Computed values

vacancy-ordered double perovskite Br6Cs2Ru by LAK -> net moment 0.22 μB/atom
AlO2Rb [I-42d] by MS1 -> hole mass (harmonic mean over directions) 1.872 m_e
BInNP [P3m1] by PBEsol0 -> volume 13.5 Å³/atom
Co5Pt [Cmmm] by PET-OMat-S (machine-learned potential) -> shear modulus (Hill average) 93.08 GPa, Young's modulus (Hill average) 232.5 GPa, Poisson's ratio (Hill average) 0.249, longitudinal speed of sound in a polycrystal 4.913 km/s, transverse speed of sound in a polycrystal 2.840 km/s, elastic Debye temperature 412.9 K